Density: calculated and measured

cubic Rb2SiF6: calculated: HSE06 hybrid DFT 3.32 g/cm³; DFT (PBE) 3.225 g/cm³ | measured: 3.332 g/cm³ (293 K)
LiNH2 (I-4): calculated: r2SCAN+D3 1.26 g/cm³; PBE+D3(BJ) 1.282 g/cm³ | measured: 1.18 g/cm³ (tetragonal); 1.178 g/cm³ (tetragonal); 1.17 g/cm³; 1.21 g/cm³
Gd2Ti2O7 (Fd-3m): calculated: HSE06 hybrid DFT 6.62 g/cm³; r2SCAN meta-GGA 6.58 g/cm³; r2SCAN+U 6.56 g/cm³ | measured: 6660 kg/m³, or 6.66 g/cm³
ThP2O7 (Pa-3): calculated: r2SCAN meta-GGA 3.72 g/cm³ | measured: 4.06 g/cm³ (α, cubic, powder)
Bi2Ge3Te6 (R-3m): calculated: r2SCAN+rVV10 7.01 g/cm³; r2SCAN+D4 6.96 g/cm³ | measured: 7.15 g/cm³ (hexagonal)
PtGeSe (Pca21): calculated: DFT (PBE) 10.09 g/cm³; r2SCAN meta-GGA 10.33 g/cm³; r2SCAN+rVV10 10.45 g/cm³ | measured: 10.57 g/cm³ (X-ray density); 10.52 g/cm³ (orthorhombic, X-ray density)
orthorhombic BaH2: calculated: DFT (PBEsol) 4.398 g/cm³; DFT (PBE) 4.161 g/cm³; r2SCAN meta-GGA 4.17 g/cm³ | measured: 4.21 g/cm³ (298 K); 4.15 g/cm³ (distorted PbCl2 type); 4.16 g/cm³ (orthorhombic, 298 K)
Np (P4/nmm): calculated: DFT (PBEsol) 22.26 g/cm³; r2SCAN meta-GGA 21.69 g/cm³ | measured: 19.4 g/cm³ (β, tetragonal, high-temperature phase); 19.36 g/cm³ (β, tetragonal, phase stable at 280-576 C, X-ray density); 19.379 g/cm³ (β, tetragonal)